product complex of the gas-phase reaction Ru(dmpd)2 + Si(NH2)4 → Ru(dmpd)(NH2) + Si(NH2)3(CH(C(CH2)(CH3))2), singlet; second reactant: a molecular model of an amino group; surface modeled: silicon nitride; dmpd: 2,4-dimethylpentadienyl / ωB97X-D3(BJ) / MBO of the extra Ru–Si bond between the two reactants: 0.21 / total Hirshfeld charge of the reactant 1 fragment: 0.00 e